DFT results

formula  theory  shortest bond from adsorbate Ti to surface N [Å]  shortest bond from adsorbate Ti to surface Ti [Å]  shortest bond from adsorbate Cl to surface Ti [Å]  Ti-Cl bond length within the adsorbate [Å]  Ti-N bond length within the adsorbate [Å]  N-H bond length within the adsorbate [Å]
Ti(NH3)Cl adsorbed on N/Ti-terminated TiN(100)  rev-vdW-DF2  1.90  2.74  2.68  2.33  2.21  1.03